With DFT-r2SCAN, we obtain for Ag2In3Ga9 [Immm] an abs. cross section per particle volume (small sphere in water, 400–700 nm) of 5.3 μm²/μm³ and an abs. cross section per particle volume (small sphere in water, 700–1350 nm) of 1.6 μm²/μm³.
With DFT-r2SCAN, we obtain for TiCrC [P-62m] a volume dependence of the magnetic moment, ∂ln m/∂ln V of 1.86 and a bulk modulus −V(∂P/∂V) of 253 GPa.
With DFT-r2SCAN, we obtain for Y4RhPd2 [R-3m] a mean atomic volume of 23.6 Å^3/atom.
Calculations on SrLaAg2Ge2 [P-3m1] with DFT-r2SCAN yield a formation energy from the elements of -0.60 eV per atom.
Calculations on Cm2SCl4 [C2/c] with r²SCAN shifted to the HSE06 gap yield an energy at which direct absorption first reaches 1 per micrometre of 4.72 eV, a calculated offset of the absorption onset above the band gap of 0.03 eV, an energy at which direct absorption first reaches 10 per micrometre of 4.79 eV, a 589 nm absorption coefficient due to k-conserving transitions of 0.00 per μm and a limiting efficiency of a 0.5-micrometre-thick solar cell based on the direct absorption spectrum of 0.0 %.
Calculations on cobalt metagermanate [C2/c] with r²SCAN+U yield a mean atoms-in-molecules (AIM) basin volume for Co of 9.2 Å³, a mean atoms-in-molecules (AIM) basin volume for Ge of 7.8 Å³ and a mean atoms-in-molecules (AIM) basin volume for O of 12.8 Å³.
Calculations on La3CoC4 [C2/m] with DFT-r2SCAN yield a La 5d PDOS per atom integrated over occupied states of 2.0, a barycentre of the filled part of the La 5d band referenced to the Fermi energy of -2.70 eV, a La 4f PDOS per atom integrated over occupied states of 0.2, a barycentre of the filled part of the La 4f band referenced to the Fermi energy of -2.20 eV, a Co 3d PDOS per atom integrated over occupied states of 7.8 and a barycentre of the filled part of the Co 3d band referenced to the Fermi energy of -2.00 eV.
Calculations on Ta5AlB2 [I4/mcm] with DFT-r2SCAN yield a smallest boron–boron separation d_min of 2.11 Å, a shortest Ta–B distance of 2.42 Å and a shortest Ta–Al distance of 2.69 Å.
With DFT-HSE06, we obtain for YNiF5 [C2/c] a calculated direct gap Eg^dir of 6.41 eV.
Calculations on Ti6C4As [Cmcm] with DFT-r2SCAN yield an average imaginary part of the interband relative permittivity (800–2500 nm) of 32.
With r²SCAN+U, we obtain for CeClF2 [Cmcm] a band gap pressure coefficient of -18.3 meV/GPa, a calculated derivative of the band gap with respect to ln V of 1.10 eV, a calculated volume deformation potential of the minimum direct band gap of 1.10 eV, a volume dependence of the magnetic moment, ∂ln m/∂ln V of 0.04 and a bulk modulus −V(∂P/∂V) of 59.8 GPa.
With r²SCAN shifted to the HSE06 gap, we obtain for NaBa4B10O18BrF2 [P21/c] an index of refraction along b at a wavelength of 589 nm of 1.67, a n (λ = 589 nm, E at 5° to c) of 1.67 and a refractive index nearly perpendicular to (100) at a wavelength of 589 nm of 1.68.